Simulation summary

At the rev-vdW-DF2 level, the Va_Mo⁰ defect (site 4 of 4) in ordered MoS₀.₂₅Te₁.₇₅ (P3m1) (simulation box of 36 atoms) shows a theoretical energy of the lowest unoccupied state relative to the highest occupied state of 0.000 eV.
At the GGA-PBEsol level, C substituting for Sn (site 5 of 5) in Sn5Si3 (Cm) (20% C) shows a theoretical energy of the lowest unoccupied state relative to the highest occupied state of 0.000 eV.
At the PBE0@PBE level, a neutral H interstitial in LiPdO6Cl (P312) (27-atom cell) shows a theoretical energy of the lowest unoccupied state relative to the highest occupied state of 1.903 eV, a total magnetic moment per cell of 0.998 μ_B and a highest spin moment of any atom of 0.119 μ_B.
According to optB88-vdW, the Cl_Se defect in ordered GeS₀.₂₅Se₀.₂₅Te₀.₅ (Pm) (substituted fraction x = 1/4) has a theoretical energy of the lowest unoccupied state relative to the highest occupied state of 0.000 eV.
According to DFT-LDA, the Se_Sb defect in Al₂As₂InSb (P3m1) (with 11.1% selenium) has a theoretical energy of the lowest unoccupied state relative to the highest occupied state of 0.000 eV.
According to vdW-DF-cx, Te substituting for Sb (site 1 of 4) in In2PSb (Pmm2) (12.5% Te) has a theoretical energy of the lowest unoccupied state relative to the highest occupied state of 0.000 eV.
According to GGA-PBEsol, the Pb_Ga defect (site 2 of 2) in GaLu₃O₆ (R3̄) (substituted fraction x = 1/4) has a theoretical energy of the lowest unoccupied state relative to the highest occupied state of 0.057 eV.
According to r2SCAN meta-GGA, the Inᵢ⁰ defect in ordered InAs₀.₅Sb₀.₅ (P3m1) (simulation box of 36 atoms) has a theoretical energy of the lowest unoccupied state relative to the highest occupied state of 0.000 eV.